{"formula": "CdZn6S7", "sg": "C2", "case": "neutral S vacancy (site 1 of 4), 28-atom cell, from the pure elements", "xc": "r2SCAN+D3(BJ)-ATM", "remark": "doubtful: it includes the strain energy of another functional's geometry", "defect formation energy [eV]": 3.73}
{"formula": "intermetallic YRuGa5", "sg": "#123", "case": "neutral He_i, 28 atoms per supercell", "xc": "HISS", "density of states within about 0.4 eV of the Fermi level [states/eV per atom]": 0.269}
{"formula": "Ni3Sb2As2(010) surface", "sg": "#14", "case": "film thickness 9.5 Å", "xc": "r2SCAN+rVV10", "work function [eV]": 4.81}
{"formula": "intermetallic TiNbCo4Al2", "sg": "#115", "case": "Zr_Ti, 1 in every 4 substituted", "xc": "vdW-DF", "remark": "doubtful: it includes the strain energy of another functional's geometry", "substitution energy [eV]": 0.38}
{"formula": "InAl8", "sg": "I4/mmm", "case": "(001) surface, 4.0 Å film", "xc": "vdW-DF2", "remark": "doubtful", "density of states within about 0.2 eV of the Fermi level [states/eV per atom]": 0.499}
{"formula": "Ga5Al3P3As5", "sg": "#156", "xc": "r2SCANh", "calculated widest gap near the Fermi level [eV]": 1.794, "calculated gap between filled and empty levels [eV]": 1.794}
{"formula": "zirconium niobium selenide Zr2NbSe6", "case": "I_Se (next to 1 Nb and 2 Zr) in a sheet, 1 in every 18 substituted", "xc": "HSEsol", "remark": "doubtful", "work function [eV]": 4.99}
{"formula": "Cu4SnGeTe6", "sg": "#8", "xc": "optB86b-vdW", "density of states within about 0.4 eV of the Fermi level [states/eV per atom]": 0.240}
{"formula": "cobalt silicide Co3Si", "sg": "#194", "xc": "LDA", "density of states within about 0.4 eV of the Fermi level [states/eV per atom]": 1.350}
{"formula": "lanthanum zinc rhodium germanide LaZnRhGe2", "sg": "#119", "case": "(100) surface plane, film thickness 6.2 Å", "xc": "r2SCAN+SOC", "calculated band gap [eV]": 0.00}
{"formula": "RbSbO2(001) surface", "sg": "#15", "case": "film thickness 7.0 Å", "xc": "PBEsol", "surface energy [J/m2]": 0.30}
{"formula": "CoS2O6F2", "sg": "#147", "case": "sheet, thickness of 2 layers", "xc": "r2SCAN", "calculated band gap [eV]": 1.81}